| Formula | Space group | System | Theory | Remark | Result |
|---|---|---|---|---|---|
| Heusler TiCo2Al | Fm-3m | Mo substituting for Ti, 1 in 8 | r2SCAN meta-GGA | - | DOS near E_F (about ±0.4 eV) 0.344 states/eV per atom; spin polarisation of the electronic states near the Fermi level 87.27 %; net μ_spin per cell 10 μB; max. atomic spin moment m_s 0.976 μB |
| Mg2Pd3Sn2 | R3m | lithium incorporated on the palladium sublattice (Li_Pd) (site 2 of 3), substitution level 1/12 | HSE06 hybrid DFT | - | DOS near E_F (about ±0.4 eV) 0.322 states/eV per atom |
| Cs2OsCl5Br | I4mm | I substituting for Br, 1 in 4 | r2SCAN meta-GGA | doubtful: the cells may differ in a second way, such as a distortion that only some of them made, so their differences needn't come from the stated change | DOS near E_F (about ±0.4 eV) 0.317 states/eV per atom; spin polarisation of the electronic states near the Fermi level -97.74 % |
| Ta3NiS6 | P6322 | neutral tantalum vacancy defect (v_Ta) (site 1 of 2), 40 atoms per supercell | v2-sregTM | - | DOS near E_F (about ±0.4 eV) 0.373 states/eV per atom; spin polarisation of the electronic states near the Fermi level 4.50 %; net μ_spin per cell 6.17 μB; max. atomic spin moment m_s 1.063 μB |